Simulation summary

crystal & symmetry & theory & −ΔHf per unit mass (RPA) [kJ/g] \\
\hline
hexagonal ordered Zr0.5Ti0.5B2 & P6/mmm & derived from the RPA on formation and cohesion (on PBEsol's orbitals) & 3.319 \\
hexagonal BCoTi & P-62m & derived from the RPA on formation and cohesion (on PBEsol's orbitals) & 1.694 \\
CrB-type YSi & Cmcm & derived from the RPA on formation and cohesion (on PBEsol's orbitals) & 1.469 \\
hexagonal B4ScZr & P6/mmm & derived from the RPA on formation and cohesion (on PBEsol's orbitals) & 3.150 \\